cubic SiC (space group F-43m, No. 216), under (110)[001] shear, all other stress components relaxed by HSE06 on r2SCAN geometries (remark: the same calculation in r2SCAN missed its lab check) => τ_ideal (est. at r2SCAN γ_peak) 58.3 GPa
non-crystalline In–Ga–Zn oxide with [In]:[Ga]:[Zn] = 2:1:2, Zn atom (bonded to 4 O; 3.66 Å from the defect) at an O vacancy holding one H (charge -1; as H on metal; the missing O was bonded to 3 In and 1 Zn; nearest metals In at 1.8 Å, In at 2.2 Å, Zn at 2.2 Å, In at 2.3 Å and Zn at 3.7 Å) by r2SCAN (remark: such values missed their lab check; a learned potential made the glass; it may ionize in a larger cell; metals trap two of the electrons, and in HSE06 such forms are almost never as stable as charge +1) => ⁶⁷Zn quadrupole coupling C_Q (eQV_zz/h) -18.2 MHz, quadrupole asymmetry parameter η 0.88
α-Al2O3(0001) hydroxylated to 15.3 bridging OH/nm², reaction O-H* + O-Ta(OH)4* → (O)2Ta(OH)3* + H2O (condensation; following O-H* + TaCl5 → O-TaCl4* + HCl and then O-TaCl4* + H2O → O-TaCl3(OH)* + HCl and then O-TaCl3(OH)* + H2O → O-TaCl2(OH)2* + HCl and then O-TaCl2(OH)2* + H2O → O-TaCl(OH)3* + HCl and then O-TaCl(OH)3* + H2O → O-Ta(OH)4* + HCl; the grafted Ta is bonded to one O and two OH of the surface), cell area 1.37 nm² by rev-vdW-DF2//r2SCAN+rVV10 (remark: not checked against measurements) => E_a 0.48 eV, E_a,rev (from adsorbed products) 0.08 eV, overall barrier for reaction and desorption, taken as the largest uphill energy difference from any earlier to any later state 0.69 eV
bare Cu(110), ordered monolayer of the thiol C6H6S (R-SH → RS* + ½ H2, R = phenyl), 3.19 molecules per nm², 2 per cell by r2SCAN+rVV10 on rev-vdW-DF2 geometries (remark: this kind of calculation missed its lab check; without the metal adatoms that real thiolates bind; such changes were mostly too negative; a thicker slab binds a little more weakly; a ring has leant over, and binds through its carbons) => work function shift relative to the uncoated surface -0.53 eV
β-Si3N4(0001) surface terminated with 6.0 NH2 and 6.0 NH per nm², band of the antisymmetric N-H stretch of NH2 bonded to Hf (the lower in wavenumber of 2 such; one mode per cell) at the reacting site before the step N-HfCl(NH2)2* + NH3 → N-Hf(NH2)3* + HCl (earlier: HfCl4 binds at N-H and loses Cl as HCl, then NH3 replaces the grafted group's Cl with NH2, releasing HCl (twice)), 1.5 nm² surface cell by rev-vdW-DF2 (remark: not checked against measurements) => surface-normal component of the infrared intensity per cell 0.2 km/mol
the gas-phase dissociation Ti(NMe2)3(SMe) → Ti(NMe2)2(SMe) + NMe2 by ωB97M-V//ωB97X-D3(BJ) (remark: not checked against measurements) => bond dissociation energy D_0 3.26 eV
amorphous InGaZnO4 with 2 Cl substituted for each O at 0.9 per nm², from the bare surface, recoil ejection of ZnCl from the surface, 12.04 eV recoil along the outward surface normal applied to ZnCl as a unit, bridging ligands included, 2 Zn-O, 1 Zn-Cl and 1 Cl-Zn surface bonds, Zn 1.37 Å beneath the topmost atom, 1.16 nm² supercell, T = 0 K, single MD trajectory by r2SCAN molecular dynamics (remark: a learned potential made the glass) => vertical displacement of ZnCl at 92.63 fs 3.52 Å, vertical displacement of ZnCl at 113.88 fs 4.03 Å, vertical displacement of ZnCl at 138.23 fs 4.52 Å, vertical displacement of ZnCl at 167.68 fs 5.04 Å
a-InGaO (In:Ga = 3:1), O atom (bonded to 4 In; 2.84 Å from the defect) at an O vacancy (charge +2; the missing O was bonded to 3 In and 1 Ga; nearest metals Ga at 2.0 Å, In at 2.3 Å, In at 2.7 Å, In at 2.8 Å and In at 3.1 Å) by LAK on r2SCAN geometries (remark: such values missed their lab check; a learned potential made the glass) => ¹⁷O quadrupolar coupling constant C_Q 2.75 MHz
bare m-HfO2(001) surface, surface Hf atom (bonded to 6 O, and to O of the adsorbate; 1.2 Å below the adsorbate-free surface's top heavy atom) beside adsorbed atomic O, θ = 0.95 nm⁻² by PBEsol ΔSCF on r2SCAN+rVV10 geometries (remark: its lab check passed, but had no case like this; the surface is metastable, as it has a lower form; less sure for a transition metal in a compound) => XPS chemical shift of Hf 4f7/2 from the substrate component -0.02 eV
cubic Nb3Al (space group Pm-3n, No. 223), isolated [110] wire in vacuum, 0.92 nm in diameter,, Al7Nb21 per period, 28 atoms in total by r2SCAN (remark: this method missed its lab check on elements' work functions; magnetic here, unlike the bulk, perhaps spuriously) => Φ 3.49 eV
beta-Ga2O3 (010) (clean surface), surface Ga atom (bonded to 3 O, and to Br of the adsorbate; 0.1 Å below the adsorbate-free surface's top heavy atom; Ga-O 1.81 to 1.87 Å, Ga-adsorbate Br 2.41 Å) beside reacted HBr (split into Br (on Ga) and H (on O)), θ = 0.73 nm⁻² by HSE06 ΔSCF on r2SCAN+rVV10 geometries (remark: its lab check passed, but had no case like this; the surface is metastable, as it has a lower form; its calibration, in a metal, may not carry over; other products may be lower) => Ga 2p3/2 BE (vs. E_vac of the adsorbate-free surface, one-point calibration to experiment) 1124.12 eV
Rh(111) (clean surface), surface Rh atom (bonded to 9 Rh, and to Mo of the adsorbate; 0.1 Å above the adsorbate-free surface's top heavy atom) beside reacted MoOCl4 (split into Cl2MoO (on Rh) and 2 × Cl (on Rh)), θ = 1.01 nm⁻² by r2SCAN ΔSCF on r2SCAN+rVV10 geometries (remark: its lab check passed, but had no case like this; other products may be lower) => Rh 3d5/2 binding energy (referenced to the Fermi level, calibrated to one measured line) 307.38 eV, XPS chemical shift of Rh 3d5/2 from the substrate component 0.16 eV, Rh 3d5/2 initial-state shift vs. the substrate line -0.14 eV, final-state (screening) contribution to the Rh 3d5/2 binding energy shift from the substrate line 0.30 eV